With r2SCAN, we obtain for a (10-10)-oriented hexagonal Sc3Rh2In3 surface (P-62m) (d_slab = 12.8 Å) a surface energy of 1.6 J/m2.
With HSE06, we obtain for a (110)-oriented tetragonal SrSiAs2 surface (I-42d) (d_slab = 10.1 Å) a surface energy of 0.5 J/m2.
With HSE06, we obtain for a (100)-oriented orthorhombic VRh2Pt surface (Ama2) (d_slab = 4.3 Å) (remark: doubtful: it includes the strain energy of another functional's geometry) a surface energy of 2.2 J/m2.
With PBEsol, we obtain for the (010) surface of Ag2AsSe3 (Imm2) (6.0 Å film) a surface energy of 0.2 J/m2.
With WC, we obtain for a (100)-oriented tetragonal BaAg2In2 surface (P4/nmm) (d_slab = 9.5 Å) (remark: doubtful: it includes the strain energy of another functional's geometry) a surface energy of 0.8 J/m2.
With PET-MAD-S 1.6 (machine-learned potential), we obtain for a (110)-oriented tetragonal VPd3Cu2 surface (P4/mmm) (d_slab = 11.6 Å) a surface energy of 1.9 J/m2.
Calculations on a (11-20)-oriented rhombohedral MgZr3Rh4 surface (R-3m) (d_slab = 11.4 Å) with SevenNet-l3i5 (machine-learned potential) yield a surface energy of 1.2 J/m2.
With r2SCAN, we obtain for a (10-10)-oriented hexagonal MgPdGa surface (P-62m) (d_slab = 8.5 Å) a surface energy of 1.1 J/m2.
With LDA, we obtain for a (110)-oriented tetragonal ScZrN2 surface (P4/mmm) (d_slab = 4.5 Å) (remark: doubtful: it includes the strain energy of another functional's geometry) a surface energy of 1.8 J/m2.
With HSE06, we obtain for the (11-20) surface of Ni2CuAl2 (P3m1) (5.9 Å film) (remark: doubtful: it includes the strain energy of another functional's geometry) a surface energy of 1.6 J/m2.
Calculations on a (110)-oriented orthorhombic Y2AgSe surface (Cmcm) (d_slab = 7.8 Å) with r2SCAN+SOC (remark: doubtful: it includes the strain energy of another functional's geometry) yield a surface energy of 1.2 J/m2.
Calculations on a (11-20)-oriented rhombohedral Ag5Cu2 surface (R-3m) (d_slab = 5.6 Å) with PBEsol yield a surface energy of 1.3 J/m2.